Computed values

formula, symmetry, theory, volume [Å³/atom]
monoclinic Zr3Hf3S2Se10, "Cm, #8", HSE06+D3, 25.3
monoclinic InSbS2, "Cm, #8", LDA, 23.9
orthorhombic ZnSr2PAs, "Cmc2_1, #36", HSE06, 26.4
La4B2O4N, Cm, SevenNet-l3i5 (machine-learned potential), 14.6
LaRhGe2, Cmcm, PBEsol, 20.1
orthorhombic Ta2NbTi5C6, "Amm2, #38", PET-OMAD-S (machine-learned potential), 11.6
rhombohedral Al4GaP2As3, "R3m, #160", PET-OMAD-S (machine-learned potential), 21.8
monoclinic Bi4TeSe5, "Cm, #8", GFN1-xTB (tight binding), 26.5